Simulation summary

Crystal  System  Method  Remark  Result
the reaction CH3C(O)CHCHCHCH* + O* → CH3C(O)CHCHCHC* + OH* on Ru(0001)  -  RPBE//rev-vdW-DF2  not checked against measurements  ΔE_rxn (species adsorbed separately) 0.36 eV
loss of chlorine from Al(N(CH3)2)2Cl* to form Al(N(CH3)2)2* and Cl* on aluminum-terminated Al3Ta(110)  -  r2SCAN+rVV10//rev-vdW-DF2  this method puts whole depositions too far uphill  ΔE_rxn (species adsorbed separately) 0.75 eV
a-SiO2 with an OH site density of 4.1 sites/nm²  reaction O-H* + Ti(NMe2)4 → O-Ti(NMe2)3* + HNMe2 (Ti(NMe2)4 = tetrakis(dimethylamido)titanium), 1.45 nm² supercell  HSE06-D3(BJ)//r2SCAN+rVV10  not checked against measurements; one patch of a glass that a learned potential made; the slab has a lower form  ΔE_rxn (separated reactants → adsorbed products) -1.40 eV; reaction energy between isolated reactants and isolated products -1.42 eV; desorption energy of the gaseous by-product -0.02 eV
reaction MoCp2* + H* → Mo(Cp)* + CpH* on Mo(111)  -  optB88-vdW//rev-vdW-DF2  this method puts whole depositions too far uphill  ΔE_rxn (species adsorbed separately) -0.07 eV
otherwise H-covered Si(001)-2×1  reaction SiH2CH3* → SiH* + CH4(g) (elimination from an adsorbed fragment; the group's CH3 leaves with one of its own H atoms) at the two atoms of one dimer (Si-SiH2CH3 and Si-H), 2.36 nm² cell  ωB97M-V//r2SCAN+rVV10 with a CCSD(T) cluster correction  not checked against measurements  energy change of reaction, final state = separated products 1.88 eV; energy change of reaction up to the adsorbed products 1.74 eV; desorption energy of the gaseous product 0.14 eV
the reaction SiHI3* → SiHI2* + I* on Si-terminated C54-TiSi2(111)  -  rev-vdW-DF2  not checked against measurements  ΔE_rxn (species adsorbed separately) -1.13 eV
amorphous Si3N4, surface groups: 4.3 NH2/nm² + 4.3 NH/nm²  reaction N-H* + SiMe2(NMe2)2 → N-SiMe2(NMe2)* + HNMe2 (SiMe2(NMe2)2 = bis(dimethylamino)dimethylsilane), 1.16 nm² supercell  optB88-vdW//r2SCAN+rVV10  not checked against measurements; its edge-sharing tetrahedra may be unusually reactive; one patch of a glass that a learned potential made; the slab has a lower form  ΔE_rxn (separated reactants → adsorbed products) -1.08 eV; reaction energy between isolated reactants and isolated products -0.56 eV; desorption energy of the gaseous by-product 0.52 eV
reaction W(Cp)* → W(cyclo[CCHCHCHCH])* + H* on W(110)  -  r2SCAN+rVV10//rev-vdW-DF2  this method puts whole depositions too far uphill  ΔE_rxn (species adsorbed separately) -0.48 eV
the reaction HI* → H* + I* on Al/Ni-terminated NiAl(110) precovered with 10.7 O per nm²  0.94 nm² cell  RPBE//rev-vdW-DF2  not checked against measurements; the surface itself rearranges; an adsorbed state may be short-lived  ΔE_rxn (species adsorbed separately) -1.10 eV
the reaction O2* → 2 O* on Al-terminated RuAl(100)  -  r2SCAN+rVV10//rev-vdW-DF2  not checked against measurements  ΔE_rxn (species adsorbed separately) -3.68 eV
AlN(10-10), with one NH2 on each top Al and one H on each top N  reaction N-H* + AlMe3 → N-AlMe2* + CH4 (first ligand exchange), 0.93 nm² cell  HSE06-D3(BJ)//r2SCAN+rVV10  not checked against measurements; other bonds change too  energy of the separated products relative to the separated reactants -1.28 eV; pre-desorption reaction energy, from separated reactants to adsorbed products -1.24 eV
splitting of CCHCHCO* into co-products CHCHC* and CO* on the (211) face of rhodium  -  r2SCAN+rVV10//rev-vdW-DF2  not checked against measurements; the slab's lower magnetic state isn't used  ΔE_rxn (species adsorbed separately) -1.10 eV
HCOOH* → CHOH* + O* on Ir(211)  -  optB88-vdW//rev-vdW-DF2  not checked against measurements  ΔE_rxn (species adsorbed separately) -0.57 eV
TiSi(210) surface reaction CHC* → C2* + H* (Si-terminated slab, cell edges b < c < a)  -  RPBE//rev-vdW-DF2  not checked against measurements  ΔE_rxn (species adsorbed separately) 0.57 eV
hydroxylated monoclinic ZrO2(-111) with 4.5 bridging OH nm⁻²  reaction O-H* + MoOCl4 → O-MoOCl3* + HCl, 1.33 nm² supercell  optB88-vdW//r2SCAN+rVV10  not checked against measurements  reaction energy between isolated reactants and isolated products -2.10 eV